Crystal	Case	Functional	Remark	Infrared intensity (per cell, field normal to the surface) [km/mol]
Si(100)-(2×1) with the dangling bond of each dimer atom saturated by H	band of the bend of CH bonded to two C and Hf (the 5th highest in wavenumber of 6 such; 2 modes per cell) at the reacting site after the step Si-H* + HfCp(NMe2)3 → Si-Hf(C5H5)(NMe2)2* + HNMe2, 1.2 nm² surface cell	r2SCAN+rVV10	not checked against measurements; the product may have lower forms	0.2
α-cristobalite SiO2(101) with 4.9 single silanols per nm²	band of the symmetric C-H stretch of CH3 bonded to O (one mode per cell) at the reacting site after the step O-H* + SiMe3(OMe) → O-SiMe2(OMe)* + CH4, 1.6 nm² cell	rev-vdW-DF2	not checked against measurements; the product may have lower forms	19